r2SCAN+rVV10 predicts that Na2LiSb (P63/mmc) has a formation enthalpy of -0.63 eV/atom. DFT-PBEsol predicts that Y2NiCuC2 (I4/mmm) has a formation enthalpy of -0.21 eV/atom. DFT-r2SCAN gives Cs2Pd3 (R-3m) a formation enthalpy of 0.11 eV/atom. DFT-r2SCAN gives MgRhIr2AlGe (Pnma) a formation enthalpy of -0.66 eV/atom. DFT-r2SCAN gives RbPd2 (Cmcm) a formation enthalpy of -0.03 eV/atom. r2SCANh predicts that Pb8Ti15TcO39N (Cm) has a formation enthalpy of -2.70 eV/atom. r2SCAN+rVV10 predicts that ZnBeTe2 (Pna21) has a formation enthalpy of -0.49 eV/atom. DFT-HSE06 gives MgCd2ZnO4 (Imma) a formation enthalpy of -1.52 eV/atom. DFT-r2SCAN gives MgHgAl (P-3m1) a formation enthalpy of 0.04 eV/atom. r2SCAN+rVV10 gives Ba7Bi2Te4 (P1) a formation enthalpy of -1.68 eV/atom. DFT-HSE06 predicts that Sc2AlSiSe4 (P-3m1) has a formation enthalpy of -1.28 eV/atom. DFT-r2SCAN gives Cs2Hf7O15 (C2/m) a formation enthalpy of -3.43 eV/atom.